Calculated properties

When H2 adsorbed on amorphous SiO2 with 4.1 OH per nm², carrying the product of O-H* + MoCp2H2 → O-MoH(C5H5)2* + H2 (1.45 nm² surface unit cell) is calculated with transition-state theory on HSE06-D3(BJ)//r2SCAN+rVV10 (remark: not checked against measurements; one patch of a glass that a learned potential made; the precursor's own reaction is doubtful; the slab has a lower form), the Arrhenius activation energy of molecular desorption at 250 °C is 0.07 eV, the common logarithm of k_des in s⁻¹ for the molecularly adsorbed species leaving intact at 150 °C is 12.2, the common logarithm of k_des in s⁻¹ for the molecularly adsorbed species leaving intact at 250 °C is 12.4, the common logarithm of k_des in s⁻¹ for the molecularly adsorbed species leaving intact at 350 °C is 12.5 and the common logarithm of k_des in s⁻¹ for the molecularly adsorbed species leaving intact at 450 °C is 12.6.